Calculated properties

compound  space group  case  functional  remark  result
intermetallic CaMg3Zn(010) surface  P21/m, monoclinic  6.4 Å film  r²SCAN+D3(BJ)  doubtful  DOS within ~0.2 eV of E_F 0.511 states/eV per atom
ZrAsS  Immm  (100) surface, 3.6 Å film  r²SCAN+SOC  -  DOS within ~0.2 eV of E_F 0.130 states/eV per atom
Ag2H2F5(010) surface  Immm, orthorhombic  7.2 Å film  r²SCAN  -  DOS within ~0.2 eV of E_F 0.569 states/eV per atom
Mn3Si4  I4/mmm  (001) surface, 9.2 Å film  r²SCAN  -  DOS within ~0.2 eV of E_F 0.597 states/eV per atom; spin polarization ratio near the Fermi energy -55.85 %; maximum local spin moment 0.637 μB
intermetallic Pd8Ag  -  (100) slab, about 8 Å thick ({110} on the underlying cubic axes), with Au for the outermost Pd  LDA  -  DOS within ~0.2 eV of E_F 1.028 states/eV per atom
intermetallic Sc2Ru3Al  Cmmm, orthorhombic  -  GGA-PBEsol  -  DOS within ~0.2 eV of E_F 0.850 states/eV per atom
intermetallic MnFe8(110) surface  I4/mmm, tetragonal  11.8 Å film  HSE  -  DOS within ~0.2 eV of E_F 0.511 states/eV per atom; spin polarization ratio near the Fermi energy -61.64 %; maximum local spin moment 3.392 μB
ZrNiGe  Pnma  (001) surface, 7.3 Å film  HISS  -  DOS within ~0.2 eV of E_F 0.441 states/eV per atom
intermetallic MgLaZn2In(100) surface  I-4m2, tetragonal  8.8 Å film  rev-vdW-DF2  doubtful  DOS within ~0.2 eV of E_F 0.687 states/eV per atom
HfNi3Zn2  P-3m1  (10-10) surface, 7.2 Å film  HSE  -  DOS within ~0.2 eV of E_F 0.428 states/eV per atom
Hf2Se (hafnium selenide)  P63/mmc, hexagonal  (0001) surface, 12.2 Å film  optB86b-vdW  -  DOS within ~0.2 eV of E_F 1.297 states/eV per atom
intermetallic Ta4Mo3  C2/m, monoclinic  -  r²SCAN+rVV10  -  DOS within ~0.2 eV of E_F 0.702 states/eV per atom
intermetallic V4Rh  C2/m, monoclinic  -  LDA  -  DOS within ~0.2 eV of E_F 0.861 states/eV per atom
In4GaTe5  Immm  (010) surface, 6.1 Å film  HSE  doubtful  DOS within ~0.2 eV of E_F 0.266 states/eV per atom
intermetallic Ti3Nb2Al2  R-3m, rhombohedral  -  LDA  -  DOS within ~0.2 eV of E_F 1.158 states/eV per atom
AuInSn  F-43m  (110) surface, 11.7 Å film  HSEsol+SOC  -  DOS within ~0.2 eV of E_F 0.391 states/eV per atom
intermetallic LaAu  -  (001) slab, about 9 Å thick, with Ag for the outermost Au  v2-sregTM  -  DOS within ~0.2 eV of E_F 1.113 states/eV per atom
Ni3Sn2  R-3m  (10-11) surface, 13.2 Å film  r²SCAN+rVV10  -  DOS within ~0.2 eV of E_F 0.657 states/eV per atom
K2MgCoH6 (potassium magnesium cobalt hydride)  P-3m1, trigonal  -  r²SCAN+rVV10  -  DOS within ~0.2 eV of E_F 0.293 states/eV per atom
intermetallic ZrInSn  Cmcm, orthorhombic  -  GGA-PBEsol  -  DOS within ~0.2 eV of E_F 0.502 states/eV per atom; shear modulus (VRH average) 55.74 GPa; VRH Young's modulus 139.6 GPa; ν_H 0.252; speed of sound (longitudinal, polycrystalline) 4.545 km s⁻¹; polycrystalline transverse sound velocity 2.616 km s⁻¹
intermetallic Rh4Ni5  -  (100) slab, about 8 Å thick ({110} on the underlying cubic axes), with Pt for the outermost Ni  r²SCAN  -  DOS within ~0.2 eV of E_F 1.095 states/eV per atom; spin polarization ratio near the Fermi energy -42.23 %; maximum local spin moment 1.176 μB
intermetallic CaY2Pd(110) surface  P4/mmm, tetragonal  7.5 Å film  GGA-PBEsol  -  DOS within ~0.2 eV of E_F 1.039 states/eV per atom
intermetallic MgYAu4Zn2  -  (11-20) slab, about 9 Å thick  HSE  -  DOS within ~0.2 eV of E_F 0.400 states/eV per atom
intermetallic Au4Ag5In  C2/m, monoclinic  -  HSE  doubtful  DOS within ~0.2 eV of E_F 0.208 states/eV per atom
FeNiB2 (iron nickel boride)  P21/m, monoclinic  (010) surface, 7.5 Å film  GGA-PBEsol  -  DOS within ~0.2 eV of E_F 0.514 states/eV per atom; spin polarization ratio near the Fermi energy -7.57 %; maximum local spin moment 1.157 μB
intermetallic CaAu2GaAl  -  (100) slab, about 8 Å thick, with Zn for the outermost Al  HSE  -  DOS within ~0.2 eV of E_F 0.440 states/eV per atom
intermetallic MgPtPd4(010) surface  Cmmm, orthorhombic  17.4 Å film  HSE  -  DOS within ~0.2 eV of E_F 0.701 states/eV per atom
intermetallic Ti2NbAl3(100) surface  Cmmm, orthorhombic  9.9 Å film  optB86b-vdW  -  DOS within ~0.2 eV of E_F 0.806 states/eV per atom
intermetallic Rh2In2Sn  P4/mbm, tetragonal  -  vdW-DF-cx  -  DOS within ~0.2 eV of E_F 0.458 states/eV per atom
intermetallic HfPt2Cu(100) surface  Pmmn, orthorhombic  9.1 Å film  r²SCAN  -  DOS within ~0.2 eV of E_F 0.350 states/eV per atom
TiNbO4 (titanium niobium oxide)  Pmma, orthorhombic  (100) surface, 7.8 Å film  r²SCAN  -  DOS within ~0.2 eV of E_F 0.171 states/eV per atom; spin polarization ratio near the Fermi energy 99.63 %; maximum local spin moment 0.471 μB
Ag5Se2S  Imm2, orthorhombic  -  LDA  -  DOS within ~0.2 eV of E_F 0.494 states/eV per atom